Computed values

We ran optB88-vdW on monoclinic W2Mo2Te3S3Se2 (space group Pm, no. 6) (remark: doubtful: it includes the strain energy of another functional's geometry) and found that its ΔHf is -0.6 eV per atom.

When Pd6InSn (space group Fm-3m) is calculated with GAM, the ΔHf is -0.6 eV per atom.

When trigonal NaLiCdO2 (space group P3m1, no. 156) is calculated with WC (remark: doubtful: it includes the strain energy of another functional's geometry), the ΔHf is -1.4 eV per atom.

We ran DFT-HSE06 on hexagonal TaNiSi (space group P-62m, no. 189) (remark: doubtful: it includes the strain energy of another functional's geometry) and found that its ΔHf is -0.6 eV per atom.

When cubic Pd6Ag2B (space group Fm-3m, no. 225) is calculated with PET-MAD-S 1.6 (machine-learned potential), the ΔHf is -0.2 eV per atom.

We ran rVV10 on monoclinic HfZr2SeS5 (space group Cm, no. 8) and found that its ΔHf is -1.6 eV per atom.

We ran DFT-HSE06 on tetragonal Hf2Zr2O (space group P4/mmm, no. 123) and found that its ΔHf is -1.1 eV per atom.

When orthorhombic CaPbHf2O6 (space group Imm2, no. 44) is calculated with DFT (LDA), the ΔHf is -3.3 eV per atom.

When SrCdS2O8 (space group P-3m1) is calculated with MACE-MPA-0 (machine-learned potential), the ΔHf is -1.9 eV per atom.

We ran DFT (LDA) on tetragonal Zn2GeSiSb4 (space group I-4, no. 82) and found that its ΔHf is 0.0 eV per atom.

When hexagonal La2AgCuSi2 (space group P-6m2, no. 187) is calculated with r²SCAN+D4, the ΔHf is -0.6 eV per atom.

We ran MACE-MPA-0 (machine-learned potential) on hexagonal Co6ZnGaSn4 (space group P6/mmm, no. 191) and found that its ΔHf is 0.0 eV per atom.

We ran DFT-HSE06 on tetragonal Sr8CoIrAu2 (space group I4/mmm, no. 139) (remark: doubtful: the run may have ended in a false, metastable or unconverged electronic or spin state) and found that its ΔHf is -0.2 eV per atom.

When tetragonal MnAg2 (space group P4/nmm, no. 129) is calculated with DFT-r2SCAN (remark: not the ground state), the ΔHf is 0.1 eV per atom.

When half-Heusler TaIrGe is calculated with SevenNet-l3i5 (machine-learned potential), the ΔHf is -0.6 eV per atom.

When Ag2Al2STeSe2 (space group C2) is calculated with PET-OMAD-S (machine-learned potential), the ΔHf is -0.5 eV per atom.

When hexagonal MoSiC2 (space group P63mc, no. 186) is calculated with AM05 (remark: doubtful: it includes the strain energy of another functional's geometry), the ΔHf is 0.3 eV per atom.

We ran DFT-r2SCAN on tetragonal Zn2SnSiN4 (space group I-4, no. 82) and found that its ΔHf is -0.5 eV per atom.

When SnGe2O6 (space group P-31m) is calculated with r²SCAN+D3(BJ), the ΔHf is -1.9 eV per atom.

We ran optB88-vdW on orthorhombic Mo5Pt3 (space group Cmmm, no. 65) and found that its ΔHf is -0.2 eV per atom.

When Ba3Sr3AsP2Br3 (space group Cm) is calculated with DFT-r2SCAN, the ΔHf is -1.9 eV per atom.

We ran DFT (LDA) on orthorhombic Rb2PdO2 (space group Cmc21, no. 36) (remark: doubtful: it includes the strain energy of another functional's geometry) and found that its ΔHf is -1.3 eV per atom.

In the lab, MgGeO3 (phase not stated) shows a formation enthalpy of -1208.3 kJ/mol (298 K). When post-perovskite magnesium metagermanate (space group Cmcm, no. 63) is calculated with DFT-PBEsol, the ΔHf is -2.1 eV per atom.

We ran DFT-r2SCAN on orthorhombic Rb2SnBrCl3I2 (space group Fmm2, no. 42) and found that its ΔHf is -1.5 eV per atom.

We ran r²SCAN+SOC on monoclinic Zn3PCl3 (space group Pm, no. 6) and found that its ΔHf is -1.0 eV per atom.

We ran DFT-PBEsol on monoclinic Sr5AsP7 (space group Cm, no. 8) and found that its ΔHf is -0.9 eV per atom.

We ran MACE-MPA-0 (machine-learned potential) on monoclinic K2SrMg2S4 (space group C2/m, no. 12) and found that its ΔHf is -1.5 eV per atom.

We ran DFT-r2SCAN on monoclinic Zn6Ta3VO16 (space group Cm, no. 8) and found that its ΔHf is -2.3 eV per atom.

We ran MS-PBEl on trigonal ZrNbMoN3 (space group P-3m1, no. 164) and found that its ΔHf is -0.9 eV per atom.

We ran DFT-HSE06 on rhombohedral SrNiAgGa (space group R3m, no. 160) and found that its ΔHf is -0.2 eV per atom.

When Ta6TiVCo4 (space group Amm2) is calculated with DFT (LDA), the ΔHf is -0.3 eV per atom.

We ran DFT-HSE06 on Mg2ScWS6 (space group R3) and found that its ΔHf is -1.2 eV per atom.